{"formula": "RbZn(HSeO3)2Cl", "sg": "P2/c", "xc": "r²SCAN", "elastic constant (C46) [GPa]": -1.1}
{"formula": "Na2ErBiS4", "sg": "P2/m", "xc": "r²SCAN", "formation energy [eV/atom]": -1.5}
{"formula": "C12H13BN8", "sg": "P21", "xc": "r2SCAN+rVV10", "elastic constant (C11) [GPa]": 17.1, "elastic constant (C12) [GPa]": 11.1, "elastic constant (C13) [GPa]": 9.8, "elastic constant (C22) [GPa]": 26.4, "elastic constant (C23) [GPa]": 4.3, "elastic constant (C33) [GPa]": 39.7}
{"formula": "Ba3MgIrO6", "sg": "R-3c", "xc": "r²SCAN", "quadrupole coupling size (Mg) [MHz]": 8.29, "highest NQR line (Mg) [MHz]": 2.48, "field gradient Vzz (O) [×10²¹ V/m²]": 8.73, "field gradient's asymmetry (O)": 0.16, "quadrupole coupling size (O) [MHz]": 5.40, "highest NQR line (O) [MHz]": 1.61}